Compound, Symmetry, System, Theory, Remark, Result
4H-SiC, "P63mc, hexagonal", "complex formed by a carbon interstitial and a carbon interstitial, 4H polytype, charge 0, on the C site with 4 Si at 1.88 to 1.90 Å, atom: C with 2 C at 1.35 to 1.45 Å and 2 Si at 1.75 to 2.16 Å, part of the defect", r²SCAN ΔSCF, such values missed their lab check, "ΔEB(C 1s) relative to the perfect-crystal C site average 0.25 eV; initial-state component of the C 1s XPS chemical shift, referenced to the mean of all carbon sites in the defect-free crystal 0.28 eV; ΔEB(C 1s) due to final-state effects (vs. site-averaged C in the pristine host) -0.03 eV"
clean C54-TiSi2(001), -, "C atom (bonded to 3 H and C; 3.4 Å above the adsorbate-free surface's top heavy atom) of intact adsorbed AlEt3, coverage 0.64 per nm²", RPBE ΔSCF on r²SCAN+rVV10 geometries, "not checked against measurements; the thin slab distorts; the surface is metastable, as it has a lower form", "core-level C 1s binding-energy shift (relative to C bonded to 3 H and C in gaseous AlEt3, after adding the adsorbate-free surface's work function) -1.58 eV"
diamond (C), -, "complex formed by germanium at a substitutional site and nitrogen at a substitutional site, charge -1, atom: C with 3 C at 1.51 to 1.52 Å and 1 Ge at 1.84 Å, 1.8 Å from the defect", HSE06 ΔSCF on r²SCAN geometries, such values missed their lab check, C 1s core-level shift (CLS) referenced to the ideal bulk crystal -2.13 eV
Si-terminated bare CoSi2(111) surface (outermost trilayer Si-Co-Si), -, "C atom (in C3H9Si; bonded to 3 H and Si; one of 3 alike) of reacted SiHMe3 (split into C3H9Si (on Co) and H (on Co and Si)), coverage 0.91 per nm²", PBEsol ΔSCF on r²SCAN+rVV10 geometries, not checked against measurements; other products may be lower, "core-level C 1s binding-energy shift (relative to C bonded to 3 H and Si in gaseous SiHMe3, after adding the adsorbate-free surface's work function) -1.63 eV"
α-cristobalite SiO2(101) with 4.9 single silanols per nm², -, "C atom (in C3H10HfNO2; bonded to 3 H and C) of the adsorbed product of the step O-Hf(NEtMe)2(OH)* + H2O → O-Hf(NEtMe)(OH)2* + HNEtMe (earlier: Hf(NEtMe)4 binds at O-H and loses NEtMe as HNEtMe, then H2O replaces the grafted group's NEtMe with OH, releasing HNEtMe), coverage 0.61 per nm²", PBEsol ΔSCF on r²SCAN+rVV10 geometries, not checked against measurements; the product may have lower forms, "C 1s photoelectron peak shift on the binding-energy scale, taking C bonded to 3 H and one C in vapor-phase TEMAH as zero 0.21 eV"
bare NiAl(110), -, "C atom (bonded to H, 2 C and Hf; one of 5 alike) of intact adsorbed HfCp(NMe2)3, coverage 1.08 per nm²", RPBE ΔSCF on r²SCAN+rVV10 geometries, "not checked against measurements; the hole is probably overscreened in this small cell; a charge-transfer final state, so the main line may lie higher", "core-level C 1s binding-energy shift (relative to C bonded to H, 2 C and Hf in gaseous HfCp(NMe2)3, after adding the adsorbate-free surface's work function) 0.16 eV"
hydroxylated (-111) surface of monoclinic HfO2 with 2.3 terminal and 2.3 bridging OH groups per nm², -, "C atom (in C5HF6O2; bonded to 3 F and C; one of 2 alike) of reacted hexafluoroacetylacetone (enol) (split into C5HF6O2 (on Hf) and H (on O)), coverage 0.76 per nm²", r²SCAN ΔSCF on r²SCAN+rVV10 geometries, not checked against measurements; other products may be lower, "C 1s XPS chemical shift vs. gas-phase Hhfac (reference C bound to 3 F and C, heavy-neighbor distances 1.32, 1.34, 1.35 and 1.54 Å) -1.21 eV; initial-state part of the C 1s shift (relative to C bonded to 3 F and C in gaseous Hhfac, 1.32, 1.34, 1.35 and 1.54 Å from its heavy neighbours) -0.17 eV; final-state (screening) part of the C 1s shift (relative to C bonded to 3 F and C in gaseous Hhfac, 1.32, 1.34, 1.35 and 1.54 Å from its heavy neighbours) -1.04 eV"
bare (110) face of RuAl, -, "C atom (in C4F3; bonded to 2 C, and to Ru of the surface) of reacted hexafluorobutadiene (split into 3 × F (on Al and Ru) and C4F3 (on Al and Ru)), coverage 1.00 per nm²", PBEsol ΔSCF on r²SCAN+rVV10 geometries, not checked against measurements; other products may be lower, "core-level C 1s binding-energy shift (relative to C bonded to 2 C and F in gaseous C4F6, after adding the adsorbate-free surface's work function) -4.86 eV"
bare InP(110), -, "C atom (bonded to 3 H and C) of intact adsorbed EtSH, coverage 0.68 per nm²", HSE06 ΔSCF on r²SCAN+rVV10 geometries, not checked against measurements, C 1s XPS chemical shift from C bound to 3 H and one C in gas-phase CH3CH2SH -0.64 eV
bare W(110), -, "C atom (bonded to 2 H, C and S) of intact adsorbed EtSH, coverage 0.88 per nm²", r²SCAN ΔSCF on r²SCAN+rVV10 geometries, "not checked against measurements; at best metastable, as a reacted form is lower", "core-level C 1s binding-energy shift (relative to C bonded to 2 H, C and S in gaseous EtSH, after adding the adsorbate-free surface's work function) -1.53 eV; initial-state part of the C 1s shift (relative to C bonded to 2 H, C and S in gaseous EtSH, after adding the adsorbate-free surface's work function) 1.37 eV; final-state (screening) part of the C 1s shift (relative to C bonded to 2 H, C and S in gaseous EtSH, after adding the adsorbate-free surface's work function) -2.90 eV"
SiO2 on polar 4H-SiC surfaces, -, "C atom (bonded to 1 F at 1.33 Å and 3 Si at 1.99 to 2.03 Å; bonded to the added F; 0.4 Å into the amorphous SiO2 from the interface at the Si face (0001) of 4H-SiC) at a C dangling bond (backed by three Si, a C adatom over a second-layer C) with added F (charge 0; 1.1 Å into the amorphous SiO2 from the interface at the Si face (0001) of 4H-SiC) in a stack", HSE06 ΔSCF, atoms' shifts narrowly missed their lab check; one small model of the interface; includes this model's interface dipole, C 1s core-level shift relative to the mean binding energy inside defect-free 4H-SiC 2.48 eV
bare Mo(110), -, "C atom (in C2H6Ga; bonded to 3 H and Ga, and to Mo of the surface) of the adsorbed product of the step GaMe3 → GaMe2* + Me*, coverage 0.89 per nm²", PBEsol ΔSCF on r²SCAN+rVV10 geometries, not checked against measurements; the product may have lower forms, "C 1s core-level shift relative to C bonded to 3 H and Ga in gas-phase GaMe3, with the work function of the adsorbate-free surface added -1.41 eV"